Formula  Symmetry  System  Functional  Remark  Result
GaIn₂P₃  I4̄m2  -  r2SCAN  without LO-TO splitting  ω_max(Γ) 349 cm-1
MgPbS2  P-4m2  -  WC  doubtful: the cell is unstable against strain in DFT  C11 58.21 GPa; C12 33.85 GPa; C13 43.83 GPa; C33 55.97 GPa; C44 -17.37 GPa
S₂SeSn₃  P3̄m1  [0001]–[11̄00] shear strain: +1.8%  PBE  -  mean nearest-neighbor separation 2.920 Å; minimum first-shell coordination distance d_min of S 2.906 Å; longest S–X distance (X = first-shell neighbor) 2.947 Å
Al₅GaP₃Sb₃  Cm  +2% [010] uniaxial strain, lateral dimensions fixed  PET-OMat-S (machine-learned potential)  -  strain energy Es 3.229 meV atom⁻¹; tension-positive uniaxial stress 2.013 GPa
Al₂NP  R3m  -  PET-OMat-S+D3(BJ) (machine-learned potential)  -  average volume per atom 14.8 Å3/atom
HfO₆Pb₂Ti  Amm2  -  LAK  doubtful  effective mass of electrons 1.28 m0
IO₂SbTh₂  P4mm  using the Th₂AsO₂I cell parameters  PBEsol  -  mean nearest-neighbor separation 2.654 Å; Sb-site bond length averaged over the 13 nearest neighbours 3.434 Å
CoCuPt  P3m1  -0.8% (0001) biaxial strain  LAK  -  magnetization M 0.75 μB/atom
CaF2-type cobalt disilicide  -  -  AM05+SOC  -  average DOS within approximately ±0.2 eV of the Fermi level 0.351 states/eV per atom; ⟨vF⟩ 7.332 10⁵ m/s
cadmium selenate (CdSeO₄)  Cmcm  under uniaxial strain of +2.25% in the [100] direction  HSE06@PBE  -  computed bandgap 3.52 eV
Cd₃S₃Se₂Zn₂  Cm  -  Stillinger-Weber (force field)  -  incompressibility 64 GPa
Co₉NbTa₂  P4/mmm  under uniaxial strain of +1.5% in the [110] direction  PBE  -  average volume per atom 12.1 Å3/atom